KSbSeS in P-1 was studied in hybrid DFT (HSE06), where its calculated smallest direct band-gap energy E_g,dir equals 2.07 eV, its calculated E_gap with SO coupling equals 1.89 eV and its calculated smallest same-k valence-to-conduction gap with SOC equals 1.97 eV.

Within r²SCAN+rVV10, CsAmTe₂ in R3̄m, #166 is found to have an interband contribution to ε_2 at 0.5 eV of 4.0, an interband contribution to ε_2 at 0.75 eV of 1.9, an interband contribution to ε_2 at 1 eV of 1.1, an interband contribution to ε_2 at 1.25 eV of 1.6, an interband contribution to ε_2 at 1.5 eV of 1.5 and an interband contribution to ε_2 at 2 eV of 3.3.

Within hybrid DFT (HSE06), BeMnPaO₅ in C2/c, #15 is found to have a calculated energy gap of 3.83 eV.

RuIrGaSi in F-43m was studied in DFT (r2SCAN), where its unscreened plasma energy of the conduction electrons equals 4.39 eV, its ħω of the lowest plasmon equals 20.06 eV, its absorptance averaged over the solar spectrum in the opaque limit equals 47 %, its light transmittance τ_v of a 10 nm layer equals 31 % and its interband ε_2 averaged over 800–2500 nm equals 24.